Task: estimate the PBE0-D3(BJ) result for the gas-phase reaction AlH(CH3)2 → AlH(CH3) + CH3 (remark: not checked against measurements).
Answer: reaction enthalpy at 298 K 331.9 kJ/mol and ΔS at 298 K and 1 bar 146 J/(mol K)

Q: What does harmonic transition-state theory on r2SCAN+rVV10//rev-vdW-DF2 give for the surface reaction HCOOH_ads → HCOO_ads + H_ads on single-crystal Ru(10-11) (remark: the same calculation in rev-vdW-DF2 missed its lab check on barriers)?
A: The log10 of the rate constant of the forward reaction in s⁻¹ at 200 °C is 10.2, the log10 of the rate constant of the forward reaction in s⁻¹ at 300 °C is 11.0, the log10 of the rate constant of the forward reaction in s⁻¹ at 400 °C is 11.6, the lg(k_rev/s⁻¹) at 300 °C, site-normalised, unit coverages is 0.0 and the log10 of the fraction of gas-phase collisions with the surface that lead to reaction at 300 °C is 0.0.